Simulation summary

1. orthorhombic Ba3MgGe2 (space group Ibam): MACE-MPA-0 (machine-learned potential) bulk modulus 20 GPa
2. orthorhombic BaIrAl4 (space group Pmma): DFT-PBEsol bulk modulus 63 GPa
3. IrCu (space group P4/nmm): PET-OMat-S (machine-learned potential) bulk modulus 209 GPa
4. rhombohedral FeRu2B3 (space group R32): DFT-HSE06 bulk modulus 333 GPa
5. tetragonal Mn2Fe2PdNi3 (space group P4/mmm): PET-OMat-S (machine-learned potential) bulk modulus 149 GPa
6. cubic CsRbNb2N4 (space group F-43m): DFT-PBEsol bulk modulus 101 GPa
7. hexagonal RbK5AsBi (space group P-6m2): MACE-MPA-0 (machine-learned potential) bulk modulus 12 GPa
8. orthorhombic ordered Ta0.75Nb0.25W (space group Pmmm): PET-MAD-S 1.6 (machine-learned potential) bulk modulus 178 GPa
9. pyrochlore In2Ir2O7: DFT-r2SCAN bulk modulus 215 GPa
10. In3AlGa2P6 (space group Cm): GFN1-xTB (tight binding) bulk modulus 72 GPa
11. tetragonal PdZn8 (space group I4/mmm): DFT-PBEsol bulk modulus 110 GPa
12. rhombohedral Ca4N2BrI (space group R-3m): DFT-PBEsol bulk modulus 58 GPa
13. hexagonal Co5Al (space group P-62m): DFT-PBEsol bulk modulus 212 GPa
14. tetragonal PdPtSi (space group P4/nmm): DFT-r2SCAN bulk modulus 187 GPa
15. Al2Si2SO5 (space group Cm): SevenNet-l3i5 (machine-learned potential) bulk modulus 102 GPa
16. tetragonal CaAuBi2 (space group P4/nmm): PET-MAD-S 1.6 (machine-learned potential) bulk modulus 49 GPa